HSE06 ΔSCF gives an O atom (bonded to 3 Al at 1.72 to 1.88 Å; 1.8 Å from the defect's centre; 3.2 Å into the amorphous Al2O3 from the interface) at an O vacancy (charge +2; 2.0 Å into the amorphous Al2O3 from the interface) in a stack of amorphous ZrO2 on amorphous Al2O3 (remark: atoms' shifts narrowly missed their lab check; one small model of the interface; includes a wider rearrangement of the stack) an O 1s core-level shift relative to the same atom in the defect-free structure of 0.96 eV. r²SCAN gives an In atom (bonded to 6 O; 3.82 Å from the defect) at interstitial H (charge -1; as H on metal; nearest metals In at 1.8 Å, Zn at 1.9 Å, In at 2.8 Å, Zn at 2.9 Å and In at 2.9 Å) in amorphous In-Zn oxide (In:Zn = 5:1) (remark: such values missed their lab check, which had only other elements; a learned potential made the glass; usually not the lowest form at this charge; the sign means little, as η is near 1) a ¹¹⁵In quadrupolar coupling constant C_Q of 157 MHz and an EFG asymmetry parameter η of 0.98. RPBE gives Cr on Ni's site next to a vacancy of Ni in Ni [Fm-3m] (in the lowest form on its migration path) (remark: a rival form or path lies close; this method missed its lab check) a trace of the relaxation volume tensor of -2.6 Å3. r²SCAN gives an O atom (bonded to 1 Ga and 3 Zn; 3.15 Å from the defect) at an O vacancy with one H 2.5 Å away (charge -1; as H on metal; the missing O was bonded to 1 Ga and 3 Zn; the metals nearest to the vacant site are Ga at 1.6 Å, Zn at 1.6 Å, Zn at 1.7 Å, Zn at 2.5 Å and Ga at 3.2 Å) in non-crystalline Ga-Zn oxide of metal composition Ga:Zn = 1:5 (remark: not checked against measurements; a learned potential made the glass; metals trap two of the electrons, and in HSE06 such forms are almost never as stable as charge +1; without the cell's charged background, about 0.2 eV higher per unit of positive charge; with the core hole its sign may differ) an O 1s XPS binding energy shift (initial-state approximation) referenced to the mean of all O sites in the defect-free film of 0.14 eV and an O 1s binding energy shift without final-state effects, relative to the same atom in the absence of the defect of -0.16 eV. RPBE//rev-vdW-DF2 gives the reaction MoO2(acac)2* + O* → MoO2(CH3C(O)CHC(CH2)O)(acac)* + OH* on Mo(111) (acac: acetylacetonate) an activation energy E<sub>a</sub> (reference: reactants adsorbed separately) of 0.79 eV. LC-ωPBE-D3(BJ)/SMD//B3LYP-D4 with no outer waters gives the aqueous equilibrium [Ti(H2O)6]³⁺ + C2H4O7P2⁴⁻ ⇌ [Ti(C2H5O7P2)(OH)(H2O)3]⁻ + 2 H2O (ligand, in any protonation state: 1-hydroxyethane-1,1-diphosphonate) (remark: the same calculation in ωB97M-V/SMD missed its lab check; the method's mean absolute error on like measurements is 10.4 log units) a common logarithm of the equilibrium binding constant at 25 °C of 51.7. r²SCAN predicts that a Ga atom (bonded to 5 O; to 4 O without the defect; 2.57 Å from the defect) at interstitial H (charge -1; as a hydroxyl; nearest metals Zn at 2.3 Å, Zn at 2.4 Å, Ga at 2.6 Å, In at 2.6 Å and In at 3.0 Å) in a-InGaZnO (In:Ga:Zn = 1:3:2) (remark: not checked against measurements; a learned potential made the glass; metals trap two of the electrons, and in HSE06 such forms are almost never as stable as charge +1; without the cell's charged background, about 0.2 eV higher per unit of positive charge; with the core hole its sign may differ) has a Ga 1s XPS binding energy shift (initial-state approximation) referenced to the mean of all Ga sites in the defect-free film of -0.37 eV and a Ga 1s binding energy shift without final-state effects, relative to the same atom in the absence of the defect of -0.56 eV. HSE06 predicts that B on C's site next to interstitial H in 3C-SiC [F-43m] (3C polytype, charge +1, spin 1/2, about C2v symmetry, nucleus: Si with 4 C at 1.88 to 1.90 Å, 4.78 Å from the atom with the most spin, mean of 2 alike) (remark: probably depends on the cell's size; the isotropic part lacks core polarization) has an eigenvalue of A(²⁹Si) closest to zero of -0.13 MHz, a middle principal silicon-29 HFC value by magnitude of 7.01 MHz and a ²⁹Si A-tensor eigenvalue of greatest magnitude of 7.40 MHz. r²SCAN+rVV10 gives a Si atom (in SiH2; bonded to 2 H, and to Cl and Si of the surface) of reacted SiH2 (turned into ClH2Si (with Cl from the slab, on Si)) on Si(100)-(2×1), with one Cl on each dimer atom (coverage 0.85 per nm²) (remark: other products may be lower) a r(Si-H) of 1.48 Å, a bond length between adsorbate Si and surface Cl of 2.05 Å, a bond length from adsorbate Si to surface Si of 2.37 Å and a height z (z = 0 at the top heavy atom of the adsorbate-free surface) of 0.3 Å. r²SCAN+rVV10 on rev-vdW-DF2 geometries gives an ordered monolayer of the thiol C11H22S (R-SH → RS* + ½ H2, R = undec-10-enyl) on unmodified silver (111) (remark: not checked against measurements; without the metal adatoms that real thiolates bind; a small difference, which magnifies errors) a reaction energy per additional molecule as coverage goes from 3.97 to 4.63 nm⁻² (negative if favourable) of -1.7 eV and a reaction energy per additional molecule as coverage goes from 4.63 to 5.56 nm⁻² (negative if favourable) of -1.1 eV. r²SCAN+rVV10 predicts that the removal of one surface atom as IrF4(g) on Ir(111)-O(2×2) at θ_O = 1/4 ML in fcc sites, after 23.6 nm⁻² of F adsorb (1.02 nm² cell) (remark: not checked against measurements; a rebuilt layer, which a real surface needn't reach; an upper bound) has a lowest removal energy found among the sites, with any ligands supplied by the surface of 0.94 eV. r²SCAN ΔSCF predicts that an N atom (bonded to 5 Ti at 2.04 to 2.11 Å; 2.2 Å from the defect's centre; 4.2 Å into the electrode from the electrode's other outer plane) at a Ti vacancy (4.2 Å into the electrode from the electrode's outer plane) in a stack of monoclinic HfO2(010) between TiN(001) electrodes with 3.7 more O per nm² (remark: atoms' shifts narrowly missed their lab check; one small model of the interface) has a N 1s core-level shift relative to the same atom in the defect-free structure of -0.59 eV. r²SCAN+rVV10 gives the reaction Al-N-H* + BCl3 → Al-N-BCl2* + HCl (next cycle's ligand exchange; following N-H* + AlMe3 → N-AlMe2* + CH4 and then N-AlMe2* + NH3 → N-AlMe(NH2)* + CH4 and then N-AlMe(NH2)* + NH3 → N-Al(NH2)2* + CH4; the grafted Al is bonded to one N and two NH2 of the surface) on β-Si<sub>3</sub>N<sub>4</sub>(0001) functionalized with 6.0 NH<sub>2</sub> and 6.0 NH per square nanometer (1.50 nm² cell) (remark: charges from the smooth valence density) a Bader charge on the reacting H atom in the transition state of 0.54 e, a Bader charge on the reacting B atom in the transition state of 2.11 e and a Bader charge on the reacting Cl atom in the transition state of -0.74 e. r²SCAN+rVV10//rev-vdW-DF2 predicts that the reaction 19/2 ScSi(s) + Sc(MeCp)3(g) → 21/2 ScH2(s) + 19/2 SiC(s) + 17/2 C(s) (remark: this method missed its lab check, putting depositions too far uphill) has an electronic contribution to the reaction energy of -11.12 eV, a reaction free energy at 200 °C with each gas at 1 bar of -10.36 eV, a reaction free energy at 300 °C with each gas at 1 bar of -9.79 eV and a reaction free energy at 400 °C with each gas at 1 bar of -9.22 eV. harmonic transition-state theory on rev-vdW-DF2 gives the decomposition of adsorbed AlCl₃ to adsorbed AlCl₂ and adsorbed Cl on aluminum-terminated Al₃Ti(110) with 17.1 preadsorbed aluminum atoms per square nanometer (slab area 1.4 × 10⁻¹⁴ cm² per cell) (remark: this method missed its lab check on clean surfaces' barriers; may be too fast, as any rise to the separated fragments isn't counted) a log10 of the reaction probability per gas-surface collision at 300 °C of 0.0. LAK on r²SCAN geometries gives an O atom (bonded to 1 Ga and 2 Zn at 1.80 to 1.96 Å) in non-crystalline Ga-Zn oxide of metal composition Ga:Zn = 2:1 (defect-free, quenched sample 5) (remark: such values missed their lab check; a learned potential made the glass) an oxygen-17 quadrupolar coupling C_Q of 4.40 MHz. harmonic transition-state theory on optB88-vdW//rev-vdW-DF2 gives the reaction Ru(dmbd)(CO)<sub>3</sub>* → Ru(CO)<sub>3</sub>* + dmbd* on Ru(10-15) precovered with 5.9 NH per nm² (1.69 nm² cell, dmbd: 2,3-dimethylbutadiene) (remark: the same calculation in rev-vdW-DF2 missed its lab check on clean surfaces' barriers; the layer rearranges into a higher form than its reference, and a lower one may exist; the search may have missed a lower arrangement of the layer; may be too fast, as any rise to the separated fragments isn't counted) a log10 of the probability of reaction per impinging gas molecule at 300 °C, provided the layer does not block it of 0.0. DD-r²SCAN predicts that Bi substituting for Y in cubic Y<sub>2</sub>O<sub>3</sub> [No. 206] (on the Y site with 6 O neighbours at a mean 2.28 Å, net spin 0 μB at charge -2 and 1 μB at charge -3, in a metastable form at charge -3) (remark: one charge is never the lowest (negative U); the host also self-traps holes; such values missed their lab check) has a vertical optical emission energy, defect to valence band, charge -3 before capture of 4.75 eV. r²SCAN gives BaTiO<sub>3</sub> [No. 99] (tetragonal perovskite structure, in shear on (010) along [101], other stresses relaxed) (remark: not checked against measurements; in r2SCAN the structure is unstable, or nearly so, even before it's strained; the structure may change to another form before the highest stress; the functionals may not fail in the same way; earlier instabilities weren't tested; the crystal gives way abruptly) an engineering shear strain at peak shear stress of 35.9 %. LC-ωPBE-D3(BJ)/SMD//B3LYP-D4 gives the reaction of NH<sub>2</sub>OH with SiH(OH)(GeH<sub>3</sub>)<sub>2</sub> in water to give SiH(OH)(GeH<sub>3</sub>)(ONH<sub>2</sub>) and GeH<sub>4</sub> (undissociated molecules at 1 mol/L in pure water, no explicit solvent) (remark: checked against only a few measurements) a free-energy change ΔG from reactants to products at 25 °C of -75.5 kJ mol⁻¹. harmonic transition-state theory on optB88-vdW//rev-vdW-DF2 predicts that the reaction SiBrI2* → SiBrI* + I* on Mo/Si-terminated tetragonal MoSi2(110) (remark: the same calculation in rev-vdW-DF2 missed its lab check on barriers; further bonds break past the saddle) has a 200 °C forward rate constant, log10(k/s⁻¹) of 11.3, a 300 °C forward rate constant, log10(k/s⁻¹) of 11.5, a 400 °C forward rate constant, log10(k/s⁻¹) of 11.6 and a log10 of the backward rate constant in site⁻¹ s⁻¹ at 300 °C and unit coverages of 9.4. r²SCAN+rVV10 gives one Ca atom on free-standing monolayer 1T-HfSe2 with one Se vacancy in the upper face (where it lands from below) a Q<sub>B</sub>(Ca) of 1.49 e, a site-projected moment of Ca (Hirshfeld scheme) of 0.03 μ_B, a M<sub>tot</sub> of 2 μ_B and a shortest Ca–Se distance d<sub>min</sub> of 2.69 Å. r²SCAN+rVV10 gives the reaction Fe* + 2 Cl* + 2 HI(g) → Fe vacancy + FeI2(g) + 2 HCl(g) at a top Fe atom (originally bonded to 5 Cl) on (10-14)-oriented FeCl<sub>2</sub> surface (1.50 nm² cell) (remark: this method missed its lab check on which materials etch; includes a rearrangement of the surface; the vacancy's form may be peculiar to r2SCAN+rVV10) an overall reaction energy per removed atom of 2.21 eV. rev-vdW-DF2 gives the cleavage of SiH<sub>3</sub>Cl* into SiH<sub>3</sub>* and Cl* on the (100) face of Co/Si-terminated CoSi predosed with 0.6 iPr-dad per square nanometre (1.56 nm² cell, iPr-dad: 1,4-diisopropyl-1,4-diazabutadiene) a transition-state Si–Cl bond length for the bond being broken of 2.63 Å, a rigid-slab imaginary frequency at the first-order saddle point, given as a positive number of 77 cm^-1, a net charge on the adsorbate at the saddle point (Bader partitioning) of -0.41 e and a ZPE difference between transition state and initial state of -0.02 eV.